Simulation summary

r²SCAN+rVV10 shifted to the HSE06 gap gives Sm2(C4O4)3·4H2O in P21/c a RI (long-wavelength limit) of 1.86, an electronic dielectric constant of 3.45, a refractive index n (λ = 589 nm) of 1.92, an optical birefringence (λ → ∞) of 0.258, a birefringence Δn at 589 nm of 0.295 and an Abbe value of 18.

r²SCAN+rVV10 shifted to the HSE06 gap gives beta-Ag₂HgI₄ a RI (long-wavelength limit) of 2.28, an electronic dielectric constant of 5.18, a refractive index n (λ = 589 nm) of 2.52, an optical birefringence (λ → ∞) of 0.008, a birefringence Δn at 589 nm of 0.001 and an absorption threshold for vertical transitions at α = 1 μm⁻¹ of 2.24 eV.

r²SCAN+rVV10 shifted to the HSE06 gap predicts that Na₆MnSe₄ in P6₃mc, hexagonal has a RI (long-wavelength limit) of 2.04, an electronic dielectric constant of 4.17, a refractive index n (λ = 589 nm) of 2.16, an optical birefringence (λ → ∞) of 0.008, a birefringence Δn at 589 nm of 0.007 and an absorption threshold for vertical transitions at α = 1 μm⁻¹ of 2.71 eV.

r²SCAN+rVV10 shifted to the HSE06 gap gives Y₂SiAt₂ in R3̄m, rhombohedral a RI (long-wavelength limit) of 3.41, an electronic dielectric constant of 11.6, a refractive index n (λ = 589 nm) of 2.39, an optical birefringence (λ → ∞) of 0.740, a birefringence Δn at 589 nm of 1.468 and an absorption threshold for vertical transitions at α = 1 μm⁻¹ of 0.94 eV.

r²SCAN+U shifted to the HSE06 gap gives Sr₂AlMoO₆ in I4/mmm, tetragonal a RI (long-wavelength limit) of 2.18, an electronic dielectric constant of 4.75, a refractive index n (λ = 589 nm) of 2.28, an optical birefringence (λ → ∞) of 0.122, a birefringence Δn at 589 nm of 0.133 and an absorption threshold for vertical transitions at α = 1 μm⁻¹ of 3.14 eV.

r²SCAN shifted to the HSE06 gap predicts that CaMn₂P₂ in I4/mmm, tetragonal has a RI (long-wavelength limit) of 3.74, an electronic dielectric constant of 14.0, a refractive index n (λ = 589 nm) of 3.92, an optical birefringence (λ → ∞) of 0.155, a birefringence Δn at 589 nm of 0.160 and an absorption threshold for vertical transitions at α = 1 μm⁻¹ of 1.23 eV.

r²SCAN+rVV10 shifted to the HSE06 gap predicts that C₁₆H₆F₄N₄ in P2₁/c, monoclinic has a RI (long-wavelength limit) of 1.93, an electronic dielectric constant of 3.72, a refractive index n (λ = 589 nm) of 2.04, an optical birefringence (λ → ∞) of 0.736, a birefringence Δn at 589 nm of 0.919 and an absorption threshold for vertical transitions at α = 1 μm⁻¹ of 3.53 eV.

r²SCAN shifted to the HSE06 gap predicts that RbSr₂AtO₆ in R3̄, rhombohedral has a RI (long-wavelength limit) of 1.82, an electronic dielectric constant of 3.31, a refractive index n (λ = 589 nm) of 1.86, an optical birefringence (λ → ∞) of 0.022, a birefringence Δn at 589 nm of 0.027 and an Abbe value of 23.

r²SCAN shifted to the HSE06 gap gives Cu₂MnSnSeS₃ in Cm, monoclinic a RI (long-wavelength limit) of 2.85, an electronic dielectric constant of 8.12, a refractive index n (λ = 589 nm) of 3.12, an optical birefringence (λ → ∞) of 0.137, a birefringence Δn at 589 nm of 0.361 and an absorption threshold for vertical transitions at α = 1 μm⁻¹ of 1.26 eV.

r²SCAN shifted to the HSE06 gap gives NaEuP₂O₇ in P2₁/c, monoclinic a RI (long-wavelength limit) of 1.69, an electronic dielectric constant of 2.85, a refractive index n (λ = 589 nm) of 1.74, an optical birefringence (λ → ∞) of 0.091, a birefringence Δn at 589 nm of 0.138 and an Abbe value of 11.

r²SCAN shifted to the HSE06 gap predicts that Rb₂Rh₃S₄ in Fmmm, orthorhombic has a RI (long-wavelength limit) of 2.62, an electronic dielectric constant of 6.85, a refractive index n (λ = 589 nm) of 3.02, an optical birefringence (λ → ∞) of 0.362, a birefringence Δn at 589 nm of 0.669 and an absorption threshold for vertical transitions at α = 1 μm⁻¹ of 1.86 eV.

r²SCAN shifted to the HSE06 gap+SOC gives PbGe4O9 in P321 a RI (long-wavelength limit) of 1.89, an electronic dielectric constant of 3.59, a refractive index n (λ = 589 nm) of 1.93, an optical birefringence (λ → ∞) of 0.040, a birefringence Δn at 589 nm of 0.045 and an Abbe value of 34. Experimentally, PbGe4O9 (otjisumeite) has a refractive index of 1.92 (single crystal, at 589 nm, least principal value).

r²SCAN+U+rVV10 shifted to the HSE06 gap gives cubic perovskite TlMnCl3 in Pm-3m a RI (long-wavelength limit) of 1.97, an electronic dielectric constant of 3.87, a refractive index n (λ = 589 nm) of 2.01, an Abbe value of 29, an absorption threshold for vertical transitions at α = 1 μm⁻¹ of 5.21 eV and a calculated optical absorption onset relative to E_g of 0.28 eV. As measured, it has a refractive index of 1.9527 (G0, cubic perovskite, at 546.1 nm, 337 K).

r²SCAN+rVV10 shifted to the HSE06 gap predicts that Cs2NaGaCl6 in P-3m1 has a RI (long-wavelength limit) of 1.70, an electronic dielectric constant of 2.90, a refractive index n (λ = 589 nm) of 1.73, an optical birefringence (λ → ∞) of 0.008, a birefringence Δn at 589 nm of 0.009 and an Abbe value of 43.

r²SCAN shifted to the HSE06 gap gives Li2ZnSnSe4 in Pc a RI (long-wavelength limit) of 2.34, an electronic dielectric constant of 5.48, a refractive index n (λ = 589 nm) of 2.52, an optical birefringence (λ → ∞) of 0.024, a birefringence Δn at 589 nm of 0.046 and an absorption threshold for vertical transitions at α = 1 μm⁻¹ of 2.63 eV.

r²SCAN shifted to the HSE06 gap+SOC gives LiCaBi in P6̄2m, hexagonal a RI (long-wavelength limit) of 3.31, an electronic dielectric constant of 10.9, a refractive index n (λ = 589 nm) of 4.48, an optical birefringence (λ → ∞) of 0.011, a birefringence Δn at 589 nm of 0.286 and an absorption threshold for vertical transitions at α = 1 μm⁻¹ of 1.20 eV.

r²SCAN+rVV10 shifted to the HSE06 gap gives Na₂LiNpI₆ in R3, rhombohedral a RI (long-wavelength limit) of 1.89, an electronic dielectric constant of 3.57, a refractive index n (λ = 589 nm) of 1.94, an optical birefringence (λ → ∞) of 0.026, a birefringence Δn at 589 nm of 0.034 and an Abbe value of 27.

r²SCAN shifted to the HSE06 gap gives NaTlCa₂F₈ in Pmmm, orthorhombic a RI (long-wavelength limit) of 1.53, an electronic dielectric constant of 2.33, a refractive index n (λ = 589 nm) of 1.54, an optical birefringence (λ → ∞) of 0.033, a birefringence Δn at 589 nm of 0.035 and an Abbe value of 51.

r²SCAN+rVV10 shifted to the HSE06 gap gives C₉H₁₈B₁₀ in P1̄, triclinic a RI (long-wavelength limit) of 1.78, an electronic dielectric constant of 3.19, a refractive index n (λ = 589 nm) of 1.82, an optical birefringence (λ → ∞) of 0.138, a birefringence Δn at 589 nm of 0.158 and an Abbe value of 30.

r²SCAN+rVV10 shifted to the HSE06 gap predicts that K₂LiUTe₄ in P2/m, monoclinic has a RI (long-wavelength limit) of 2.74, an electronic dielectric constant of 7.52, a refractive index n (λ = 589 nm) of 2.65, an optical birefringence (λ → ∞) of 0.499, a birefringence Δn at 589 nm of 0.508 and an absorption threshold for vertical transitions at α = 1 μm⁻¹ of 1.07 eV.

r²SCAN shifted to the HSE06 gap gives LiAc₃B₂O₈ in P3̄m1, trigonal a RI (long-wavelength limit) of 1.95, an electronic dielectric constant of 3.79, a refractive index n (λ = 589 nm) of 1.97, an optical birefringence (λ → ∞) of 0.037, a birefringence Δn at 589 nm of 0.039 and an Abbe value of 55.

r²SCAN shifted to the HSE06 gap predicts that Sr₂CeMgS₅ in Cmc2₁, orthorhombic has a RI (long-wavelength limit) of 2.36, an electronic dielectric constant of 5.55, a refractive index n (λ = 589 nm) of 2.61, an optical birefringence (λ → ∞) of 0.116, a birefringence Δn at 589 nm of 0.185 and an absorption threshold for vertical transitions at α = 1 μm⁻¹ of 2.35 eV.

r²SCAN+rVV10 shifted to the HSE06 gap gives C8H5NO4 in Pna21 a RI (long-wavelength limit) of 1.82, an electronic dielectric constant of 3.30, a refractive index n (λ = 589 nm) of 1.88, an optical birefringence (λ → ∞) of 0.342, a birefringence Δn at 589 nm of 0.392 and an Abbe value of 16.

r²SCAN+rVV10 shifted to the HSE06 gap gives RaMn₂As₂ in I4/mmm, tetragonal a RI (long-wavelength limit) of 3.23, an electronic dielectric constant of 10.4, a refractive index n (λ = 589 nm) of 3.81, an optical birefringence (λ → ∞) of 0.080, a birefringence Δn at 589 nm of 0.279 and an absorption threshold for vertical transitions at α = 1 μm⁻¹ of 1.37 eV.